Task: estimate the r2SCAN + T-matrix and Boltzmann transport result for oxygen in an interstitial position in 3C-silicon carbide (N_defect = 1E+20 cm-3, zero defect charge) (remark: this method missed its lab check; rough, as an atom is too loosely held to be harmonic).
Answer: κL at 200 K 374 W/m-K, κL at 400 K 202 W/m-K and κL at 600 K 142 W/m-K

Q: What does DD-PBE0 on HSE06 geometries give for manganese in an interstitial position in Si (silicon) (charge +1, spin 2, about C3v symmetry, nucleus: Si with 4 Si at 2.34 to 2.35 Å, 4.81 Å from the atom with the most spin, mean of 3 alike) (remark: the isotropic part lacks core polarization)?
A: The isotropic hyperfine constant a(²⁹Si) is -3.48 MHz and the ²⁹Si dipolar hyperfine coupling T (A∥ = a_iso + 2T) is -0.83 MHz.

Task: estimate the HSE06 hybrid DFT result for V_O–H complex near the a-Al₂O₃/a-InGaZn₄O₇ interface (d_int = 0.2 Å (in a-InGaZn₄O₇, from interface #2)) (remark: one site in one model; the passivant doesn't stay bonded at the defect).
Answer: total spin magnetization in charge state +1 0.00 μB, nearest-neighbor distance of the H atom, to O, charge state +1 0.963 Å and intrinsic atomic orbital charge, H atom, q = +1 0.40 e

Q: What does DFT (PBEsol) give for V_O-mediated C_O diffusion in bromellite (beryllium oxide) (path: the lowest for long-range travel within one plane, charge 0) (remark: not checked against measurements)?
A: The barrier height for migration is 2.90 eV.

Q: What does RPBE give for interstitial O at the coincidence interface of C54 TiSi2(001) with bcc Ta(110) (one impurity atom per 1.18 nm², supercell of 6:15 surface unit cells, 10.7° in-plane rotation, 1.6% and 0.2% strain applied to tantalum, indexed with a < b < c) (remark: the same calculation in r2SCAN missed its lab check; an idealized interface, with no sites tried inside the Ta; the conductor would break within itself first)?
A: The Rice-Wang change in work of separation per solute atom, solute on the Ta fracture surface (negative if embrittling) is -1.64 eV.

Task: estimate the r2SCAN+SOC result for hcp lead (P6₃/mmc) (remark: not checked against measurements; the phonons aren't converged; the lattice has imaginary phonons at 295 K in one or more functionals).
Answer: ρ₀λ product along a (constant mean free path approximation) 9.28 ×10⁻¹⁶ Ω m², ρλ along the c axis at constant λ 9.10 ×10⁻¹⁶ Ω m² and orientation-averaged ρ₀λ figure of merit in the constant-mean-free-path approximation 9.22 ×10⁻¹⁶ Ω m²

Q: What does PBEsol ΔSCF on r2SCAN+rVV10 geometries give for a surface In atom (bonded to 4 O, and to Cl of the adsorbate; 1.1 Å below the adsorbate-free surface's top heavy atom) beside intact adsorbed Si2Cl6 on bare amorphous InGaZnO4 (coverage 0.86 per nm²) (remark: its lab check passed, but had no case like this; one small patch, and a learned potential made the glass; its calibration, in a metal, may not carry over; at best metastable, as a reacted form is lower)?
A: The In 3d5/2 binding energy (referenced to the vacuum level of the adsorbate-free surface, calibrated to one measured line) is 450.67 eV.

Task: estimate the PBEsol + defect scattering theory result for off-center N on the Rh site in cubic RhSi (rhodium silicide) (P2₁3) (remark: not checked against measurements; only the initial slope, as a whole at.% may add far less; a host atom left its site as it relaxed).
Answer: residual resistivity per atomic percent in the dilute limit 488 μΩ cm per at.%

Q: What does PBE0-D3(BJ) give for the gas-phase reaction CH3N(CH3)CH2CHNCH3 → CH3NCHCH2 + N(CH3)2 (remark: not checked against measurements)?
A: The enthalpy of reaction at 298 K is 261.2 kJ/mol and the entropy of reaction at 298 K and 1 bar is 193 J/(mol K).

Task: estimate the LAK result for orthorhombic Rb₂Zn₅Sb₄ (Cmcm) (r²SCAN meta-GGA geometry, axes labelled c, a, b from longest to shortest) (remark: without dispersion, so weakly bound layers or chains may lie too far apart; its Fermi surface is small, so slight doping could change this greatly; it has a gap, or nearly one, in some functional, so may be no metal).
Answer: ballistic-limit conductance per cross-sectional area, current crossing the (001) plane 0.00459 ×10¹⁵ S/m², ballistic-limit conductance per cross-sectional area, current crossing the (100) plane 0.00656 ×10¹⁵ S/m², ballistic-limit conductance per cross-sectional area, current crossing the (010) plane 0.00406 ×10¹⁵ S/m², ballistic-limit conductance per cross-sectional area, current crossing the (110) plane 0.00500 ×10¹⁵ S/m², ballistic-limit conductance per cross-sectional area, current crossing the (101) plane 0.00602 ×10¹⁵ S/m² and ballistic-limit conductance per cross-sectional area, current crossing the (011) plane 0.00426 ×10¹⁵ S/m²

Task: estimate the optB88-vdW//r2SCAN+rVV10 result for the reaction BuSH → SBu* + H* (by S-H scission; BuSH = butanethiol) on clean (001) surface of C54-type TiSi₂ (lateral cell area: 1.57 nm²) (remark: not checked against measurements; the slab has a lower form).
Answer: ΔE_rxn (separated reactants → adsorbed products) -2.14 eV

Q: What does LAK on r2SCAN geometries give for an O atom (bonded to 2 In and 2 Zn; 2.80 Å from the defect) at interstitial H (charge +1; as a hydroxyl; nearest metals Zn at 2.3 Å, Ga at 2.4 Å, Zn at 2.9 Å, Zn at 3.0 Å and In at 3.0 Å) in non-crystalline In–Ga–Zn oxide with [In]:[Ga]:[Zn] = 2:1:1 (remark: such values missed their lab check; a learned potential made the glass; the structure isn't a minimum in HSE06)?
A: The ¹⁷O C_Q is -1.78 MHz.